Task: estimate the r2SCAN+U and HSE06 result for Mn3O2F4 (P42/mnm).
Answer: electronic contribution to the dielectric constant 3.24, ionic dielectric constant 4.83, n 1.80, linear birefringence 0.171, reflectance in the transparent region below the gap 0.082 and electronic polarizability αe 10.9 Å³ per formula unit

Task: estimate the r2SCAN meta-GGA result for rhombohedral Ca4PdO6 (R-3c) (temp. 600 K).
Answer: median mean free path of heat-carrying phonons 5.8 nm, median speed of heat-carrying phonons 3.4 km/s and thermal-conductivity-weighted median phonon lifetime 1.5 ps

Task: estimate the r2SCAN + spin-orbit coupling result for p-type carriers in rhombohedral CaGe(BO3)2 (R-3).
Answer: thermopower at 900 K for a doping level of 1e+18 cm⁻³ 902 μV/K, thermopower at 900 K for a doping level of 1e+19 cm⁻³ 704 μV/K, thermopower at 900 K for a doping level of 1e+20 cm⁻³ 506 μV/K and thermopower at 900 K for a doping level of 1e+21 cm⁻³ 308 μV/K

Task: estimate the r2SCAN+rVV10 result for 2H-MoS2 (temp. 300 K).
Answer: median mean free path of heat-carrying phonons 160 nm, median speed of heat-carrying phonons 3.8 km/s and thermal-conductivity-weighted median phonon lifetime 32 ps

Q: What does HSE06 + spin-orbit coupling give for p-type carriers in tetragonal Ba5Sb2O2 (P4/mmm)?
A: The thermopower at 600 K for a doping level of 1e+18 cm⁻³ is 451 μV/K, the thermopower at 600 K for a doping level of 1e+19 cm⁻³ is 264 μV/K, the thermopower at 600 K for a doping level of 1e+20 cm⁻³ is 124 μV/K and the thermopower at 600 K for a doping level of 1e+21 cm⁻³ is 40 μV/K.

Task: estimate the r2SCAN meta-GGA result for monoclinic Mg2Si2As3P (C2).
Answer: ⟨ε∞⟩ 8.50, ⟨ε_static⟩ 10.7, mean energy ⟨ħω⟩ of the polar phonon modes 47 meV and ⟨ħω_ph⟩ 30 meV

Task: estimate the r2SCAN meta-GGA result for orthorhombic Mg2SbO2(AsO4) (Cmcm).
Answer: E_form -2.1 eV/atom

Task: estimate the r2SCAN meta-GGA result for tetragonal MgInAlS4 (I-4).
Answer: stiffness coefficient c11 54.4 GPa, stiffness coefficient c12 26.2 GPa, stiffness coefficient c13 34.3 GPa, stiffness coefficient c33 51.9 GPa, stiffness coefficient c44 30.5 GPa and stiffness coefficient c66 25.0 GPa

Q: What does r2SCAN+rVV10 give for tetragonal SrGeAs2 (I-42d) (remark: has imaginary modes)?
A: The most negative phonon frequency is -47 cm-1, the max. phonon frequency is 298 cm-1 and the maximum longitudinal phonon frequency at the Gamma point is 298 cm-1.

Task: estimate the HSE06 + spin-orbit coupling result for electrons in MgZnTe2 (I-42d).
Answer: highest power factor normalised by the relaxation time at 300 K 7.8 ×10¹⁰ W/(m K² s), highest power factor normalised by the relaxation time at 600 K 32 ×10¹⁰ W/(m K² s) and highest power factor normalised by the relaxation time at 900 K 66 ×10¹⁰ W/(m K² s)

Q: What does r2SCAN + spin-orbit coupling give for holes in CaYCuSe3 (Cmcm)?
A: The thermopower at 600 K for a doping level of 1e+18 cm⁻³ is 617 μV/K, the thermopower at 600 K for a doping level of 1e+19 cm⁻³ is 420 μV/K, the thermopower at 600 K for a doping level of 1e+20 cm⁻³ is 237 μV/K and the thermopower at 600 K for a doping level of 1e+21 cm⁻³ is 94 μV/K.

Q: What does r2SCAN meta-GGA give for hexagonal Li2O2 (P63/mmc)?
A: The Li RMS displacement per axis at 298 K is 0.106 Å and the O RMS displacement per axis at 298 K is 0.085 Å.